formula, system, functional, remark, result
SiClI adsorbed on Si-terminated t-MoSi2(112), -, rev-vdW-DF2, -, shortest bond from adsorbate Si to surface Si 2.28 Å; shortest bond from adsorbate Si to surface Mo 2.54 Å; Cl-Si bond length within the adsorbate 2.09 Å; Si-I bond length within the adsorbate 2.51 Å
SiBrCl adsorbed on Si-terminated ZrSi2(021) (axes c < a < b), -, rev-vdW-DF2, "some starts fell apart, so it may be short-lived", shortest bond from adsorbate Si to surface Si 2.40 Å; shortest bond from adsorbate Si to surface Zr 3.29 Å; Cl-Si bond length within the adsorbate 2.10 Å; Si-Br bond length within the adsorbate 2.29 Å
"SiH2Cl* on acac-precovered NiSi(111) (mixed Ni–Si termination, 1.9 acac ligands/nm²)", "1.54 nm² cell, acac: acetylacetonate", rev-vdW-DF2, -, shortest bond from adsorbate Si to surface Si 2.28 Å; shortest bond from adsorbate Si to surface Ni 2.54 Å; shortest bond from adsorbate H to surface Ni 1.68 Å; longest Si-H bond length within the adsorbate 1.59 Å; Si-Cl bond length within the adsorbate 2.09 Å
"SiH3/C54-TiSi2(131) (Si/Ti-terminated, axis convention a < b < c)", -, rev-vdW-DF2, -, shortest bond from adsorbate Si to surface Si 2.49 Å; shortest bond from adsorbate Si to surface Ti 2.75 Å; shortest bond from adsorbate H to surface Ti 1.91 Å; longest Si-H bond length within the adsorbate 1.68 Å
SiF2I* on Si-terminated PtSi(011) (setting with b < a < c), -, rev-vdW-DF2, -, shortest bond from adsorbate Si to surface Si 2.34 Å; F-Si bond length within the adsorbate 1.60 Å; Si-I bond length within the adsorbate 2.47 Å
SiFCH3 adsorbed on Si-terminated Mo3Si(110), -, rev-vdW-DF2, -, shortest bond from adsorbate Si to surface Si 2.46 Å; shortest bond from adsorbate Si to surface Mo 2.47 Å; C-H bond length within the adsorbate 1.10 Å; C-Si bond length within the adsorbate 1.88 Å; Si-F bond length within the adsorbate 1.64 Å
SiI adsorbed on Si-terminated NbSi2(10-12), -, rev-vdW-DF2, "a pose with a barely broken bond is lower; some starts fell apart, so it may be short-lived", shortest bond from adsorbate Si to surface Si 2.40 Å; shortest bond from adsorbate Si to surface Nb 2.67 Å; Si-I bond length within the adsorbate 2.48 Å
SiH2Cl adsorbed on Si-terminated CoSi2(111) precovered with 4.0 (Cp) per nm², simulation cell of 1.49 nm² in the surface plane, rev-vdW-DF2, the surface itself rearranges, shortest bond from adsorbate Si to surface Si 2.27 Å; shortest bond from adsorbate Si to surface Co 2.31 Å; shortest bond from adsorbate H to surface Co 1.58 Å; longest Si-H bond length within the adsorbate 1.71 Å; Si-Cl bond length within the adsorbate 2.12 Å